crystal; space group; case; theory; remark; result
amorphous Al₂O₃ capacitor with Mo(110) electrodes and 6.2 excess O atoms per nm²; -; "Al atom (bonded to 4 O at 1.80 to 1.96 Å and 2 Mo at 2.70 to 2.78 Å; 1.6 Å from the defect's centre; 2.4 Å into the amorphous Al2O3 from the electrode's outer plane) at an O vacancy (1.2 Å outside the electrode's outer plane) in a stack"; LAK ΔSCF on r2SCAN geometries; "atoms' shifts narrowly missed their lab check; one small model of the interface; the stack has a lower, rebuilt form; the shift's zero is unsure by a few tenths of an eV; the frozen core made Al's shifts 12% off in test molecules"; shift in the aluminum 2p core-electron binding energy from its mean between 3 and 5.5 Å from the metal in defect-free amorphous Al₂O₃ -1.67 eV
wurtzite AlN; P63mc; Ge on Al's site next to a vacancy of N, charge +2, atom: Al with 3 N at 1.83 to 1.85 Å, 2.1 Å from the defect; HSE06 ΔSCF on r2SCAN geometries; such values missed their lab check, which had only other elements; Al 2p core-level shift relative to the perfect crystal 1.48 eV
β-Ga2O3; C2/m; Al on Ga's site next to interstitial O, charge 0, on the Ga site with 6 O at 1.94 to 2.07 Å and the O site with 3 Ga at 1.84 to 1.94 Å, atom: Al with 6 O at 1.84 to 2.02 Å, part of the defect; HSE06 ΔSCF on r2SCAN geometries; such values missed their lab check, which had only other elements; Al 2p XPS chemical shift vs. Al on the Ga site (q = 0) 0.01 eV
Al2O3 on Al0.25Ga0.75N(0001); -; "Al atom (bonded to 3 N at 1.86 Å; 2.0 Å from the defect's centre; 6.0 Å into the Al0.25Ga0.75N from the interface at the Ga face (0001) of Al0.25Ga0.75N) at an N vacancy (charge +1; 6.1 Å into the Al0.25Ga0.75N from the interface at the N face (000-1) of Al0.25Ga0.75N) in a stack"; r2SCAN ΔSCF on HSE06 geometries; "atoms' shifts narrowly missed their lab check; one small model of the interface; the glass has partly ordered; the frozen core made Al's shifts 12% off in test molecules"; Al 2p core-level shift (CLS) referenced to the same atom in the defect-free cell 0.78 eV
Al2O3 on 4H-SiC(0001); -; "Al atom (bonded to 4 O at 1.77 to 1.89 Å; 3.1 Å into the amorphous Al2O3 from the interface at the Si face (0001) of 4H-SiC) in a stack"; PBEsol ΔSCF on HSE06 geometries; "atoms' shifts narrowly missed their lab check; one small model of the interface; the frozen core made Al's shifts 12% off in test molecules"; "Al 2p core-electron binding energy shift (ΔCEBE), with the a-Al₂O₃ interior average set to zero -0.41 eV; initial-state shift ΔE_B of the Al 2p level relative to its mean in the interior of the amorphous Al₂O₃ -0.32 eV; final-state part of the Al 2p CLS (vs. a-Al₂O₃ interior mean) -0.09 eV"
amorphous SiO₂ with an amorphous Al₂O₃ overlayer; -; "Al atom (bonded to 1 H at 1.68 Å and 4 O at 1.79 to 1.96 Å; bonded to the added H; 1.6 Å into the amorphous Al2O3 from the interface) at interstitial H (charge -1; 2.2 Å into the amorphous Al2O3 from the interface) in a stack"; PBEsol ΔSCF on HSE06 geometries; "atoms' shifts narrowly missed their lab check; one small model of the interface; includes a wider rearrangement of the stack; the frozen core made Al's shifts 12% off in test molecules"; "Al 2p core-level shift with respect to the mean binding energy in the interior of a-Al₂O₃ without the defect -0.20 eV; initial-state component of the Al 2p binding-energy shift, referenced to the average peak position inside the pristine a-Al₂O₃ -0.03 eV; Al 2p binding energy shift arising from final-state effects, relative to the average line inside the amorphous Al₂O₃ in the absence of the defect -0.17 eV"
Si(001)–Al₂O₃ interface; -; "Al atom (bonded to 5 O at 1.80 to 1.96 Å; 3.9 Å into the amorphous Al2O3 from the interface) in a stack"; HSE06 ΔSCF; "atoms' shifts narrowly missed their lab check; one small model of the interface; the frozen core made Al's shifts 12% off in test molecules"; Al 2p core-electron binding energy shift (ΔCEBE), with the a-Al₂O₃ interior average set to zero -0.21 eV
alpha-Al₂O₃; R3̄c, No. 167; Moᵢ defect, charge 0, atom: Al with 6 O at 1.82 to 2.04 Å, 4.7 Å from the defect; HSE06 ΔSCF on r2SCAN geometries; such values missed their lab check, which had only other elements; Al 2p core-level shift relative to the perfect crystal 0.34 eV
Al₂O₃ (amorphous) on Ga₂O₃(2̄01) (β phase); -; "Al atom (bonded to 3 O at 1.79 to 1.86 Å and 1 Al at 2.63 Å; 1.6 Å from the defect's centre; 4.7 Å into the amorphous Al2O3 from the interface) at an O vacancy (charge 0; 5.4 Å into the amorphous Al2O3 from the interface) in a stack"; PBEsol ΔSCF on HSE06 geometries; "atoms' shifts narrowly missed their lab check; one small model of the interface; the glass has partly ordered; the frozen core made Al's shifts 12% off in test molecules"; "Al 2p core-level shift with respect to the mean binding energy in the interior of a-Al₂O₃ without the defect -1.02 eV; initial-state component of the Al 2p binding-energy shift, referenced to the average peak position inside the pristine a-Al₂O₃ -0.54 eV; Al 2p binding energy shift arising from final-state effects, relative to the average line inside the amorphous Al₂O₃ in the absence of the defect -0.48 eV"
monoclinic HfO₂(001) sandwiched between Ti₃AlC(001) electrodes; -; "Al atom (bonded to 1 O at 1.88 Å, 1 N at 2.00 Å and 3 Ti at 2.81 to 2.98 Å; bonded to the added N; in the electrode's outer plane) at interstitial N (0.4 Å outside the electrode's outer plane) in a stack"; r2SCAN ΔSCF; "atoms' shifts narrowly missed their lab check; one small model of the interface; the stack's own moments are left out; the frozen core made Al's shifts 12% off in test molecules"; Al 2p core-level shift (CLS) referenced to the same atom in the defect-free cell 0.53 eV
In₀.₅Ga₀.₅As(110)–Al₂O₃ interface structure; -; "Al atom (bonded to 4 O at 1.69 to 1.90 Å; 6.0 Å into the amorphous Al2O3 from the interface) in a stack"; r2SCAN ΔSCF on HSE06 geometries; "atoms' shifts narrowly missed their lab check; one small model of the interface; the alloy is an ordered stand-in; the frozen core made Al's shifts 12% off in test molecules"; Al 2p core-electron binding energy shift (ΔCEBE), with the a-Al₂O₃ interior average set to zero -0.41 eV
orthorhombic Hf0.5Zr0.5O2(100) on amorphous Al2O3; -; "Al atom (bonded to 1 H at 1.69 Å and 4 O at 1.84 to 1.92 Å; bonded to the added H; 3.6 Å into the amorphous Al2O3 from the interface) at interstitial H (charge -1; 2.3 Å into the amorphous Al2O3 from the interface) in a stack"; r2SCAN ΔSCF on HSE06 geometries; "atoms' shifts narrowly missed their lab check; one small model of the interface; the alloy is an ordered stand-in; includes a wider rearrangement of the stack; atoms move off their sites; the frozen core made Al's shifts 12% off in test molecules"; Al 2p core-level shift (CLS) referenced to the same atom in the defect-free cell -0.48 eV
amorphous Al2O3 on amorphous InGaZnO4; -; "Al atom (bonded to 4 O at 1.72 to 1.77 Å; 5.5 Å into the amorphous Al2O3 from the interface) in a stack"; PBEsol ΔSCF on HSE06 geometries; "atoms' shifts narrowly missed their lab check; one small model of the interface; the frozen core made Al's shifts 12% off in test molecules"; "Al 2p core-electron binding energy shift (ΔCEBE), with the a-Al₂O₃ interior average set to zero -0.35 eV; initial-state shift ΔE_B of the Al 2p level relative to its mean in the interior of the amorphous Al₂O₃ -0.44 eV; final-state part of the Al 2p CLS (vs. a-Al₂O₃ interior mean) 0.09 eV"
pseudomorphic In₀.₅Al₀.₅As/In₀.₅Ga₀.₅As(001); -; "Al atom (bonded to 4 As at 2.48 Å; 0.7 Å into the In0.5Al0.5As from the interface) in a stack"; r2SCAN ΔSCF on HSE06 geometries; "atoms' shifts narrowly missed their lab check; one small model of the interface; the alloy is an ordered stand-in; the frozen core made Al's shifts 12% off in test molecules"; Al 2p chemical shift from the average binding energy in the bulk-like region of the In₀.₅Al₀.₅As -0.04 eV
amorphous Al2O3 between TiN(001) electrodes with 5.2 more O per nm²; -; "Al atom (bonded to 5 O at 1.84 to 1.94 Å and 1 N at 2.11 Å; 2.0 Å into the amorphous Al2O3 from the electrode's outer plane) in a stack"; PBEsol ΔSCF on r2SCAN geometries; "atoms' shifts narrowly missed their lab check; one small model of the interface; the stack has a lower, rebuilt form; the shift's zero is unsure by a few tenths of an eV; the frozen core made Al's shifts 12% off in test molecules"; "Al 2p core-level shift with respect to the mean binding energy in a-Al₂O₃ 3–5.5 Å from the metal -0.09 eV; Al 2p ΔBE (initial state only, vs. the a-Al₂O₃ average taken 3–5.5 Å from the metal) 0.39 eV; final-state (relaxation) component of the Al 2p chemical shift referenced to the mean peak position in amorphous Al₂O₃ at 3 to 5.5 Å from the metal -0.48 eV"
ordered Hf₀.₅Zr₀.₅O₂; Pc, No. 7; Al_Hf–Al_Zr center, polar orthorhombic phase, Hf and Zr in alternate (001) planes, charge -2, atom: Al with 6 O at 1.88 to 2.16 Å, part of the defect; PBEsol ΔSCF on r2SCAN geometries; such values missed their lab check, which had only other elements; Al 2p XPS chemical shift vs. Al on the Hf site (q = -1) -0.39 eV